Calculated properties

r²SCAN predicts that ScZr<sub>14</sub>Nb [Amm2] has a quadrupole coupling size (Nb) of 8.99 MHz and a highest NQR line (Nb) of 1.39 MHz.

r2SCAN+rVV10 predicts that AuBiSb [P2<sub>1</sub>3] has a quadrupole coupling size (Sb) of 52.2 MHz and a highest NQR line (Sb) of 15.7 MHz.

r2SCAN+U predicts that K2MnU3O11 [R-3c] has a quadrupole coupling size (Mn) of 7.96 MHz and a highest NQR line (Mn) of 2.39 MHz.

r²SCAN gives Ba<sub>5</sub>In<sub>2</sub>As [I4/mcm] a quadrupole coupling size (As) of 30.2 MHz and a highest NQR line (As) of 15.1 MHz.

r2SCAN+U+rVV10 gives MoBr3 [P63/mcm] a quadrupole coupling size (Br) of 213 MHz and a highest NQR line (Br) of 108 MHz.

r²SCAN predicts that Ti<sub>10</sub>Al<sub>3</sub>Sb<sub>3</sub> [P-62m] has a quadrupole coupling size (Sb) of 150 MHz and a highest NQR line (Sb) of 40.4 MHz.

r²SCAN predicts that CsCuCdO2 [P2/c] has a quadrupole coupling size (O) of 1.24 MHz and a highest NQR line (O) of 0.335 MHz.

r²SCAN predicts that LaPt<sub>7</sub>Sb<sub>2</sub>P<sub>2</sub> [I4/mmm] has a quadrupole coupling size (Sb) of 236 MHz, a highest NQR line (Sb) of 70.7 MHz, a field gradient Vzz (P) of -3.85 ×10²¹ V/m² and a field gradient's asymmetry (P) of 0.00.

r2SCAN+rVV10 predicts that Na<sub>2</sub>BaS<sub>2</sub> [P-3m1] has a quadrupole coupling size (Ba) of 4.40 MHz, a highest NQR line (Ba) of 2.20 MHz, a field gradient Vzz (S) of 0.167 ×10²¹ V/m², a field gradient's asymmetry (S) of 0.00, a quadrupole coupling size (S) of 0.280 MHz and a highest NQR line (S) of 0.140 MHz.

r2SCAN+rVV10 predicts that NaCaBiCl<sub>6</sub> [P-31c] has a quadrupole coupling size (Ca) of 0.614 MHz, a highest NQR line (Ca) of 0.132 MHz, a field gradient Vzz (Bi) of 3.76 ×10²¹ V/m², a field gradient's asymmetry (Bi) of 0.00, a quadrupole coupling size (Bi) of 38.4 MHz and a highest NQR line (Bi) of 6.40 MHz.

r²SCAN predicts that ZrTa<sub>2</sub>B<sub>4</sub> [Immm] has a quadrupole coupling size (Ta) of 789 MHz and a highest NQR line (Ta) of 167 MHz.

r2SCAN+rVV10 predicts that BiGeTe<sub>3</sub> [P-31m] has a quadrupole coupling size (Ge) of 20.8 MHz, a highest NQR line (Ge) of 3.46 MHz, a field gradient Vzz (Te) of 37.4 ×10²¹ V/m² and a field gradient's asymmetry (Te) of 0.23.